Computed values

Cu6AsPS8 (space group Pm) was studied in HSE, where its calculated energy band gap equals 1.07 eV.
Vac_Ge^0 in TiVGe2Si2 (space group F222) (36-atom cell) was studied in GGA-PBEsol, where its electronic density of states near the Fermi level (within about 0.4 eV) equals 0.435 states/eV per atom.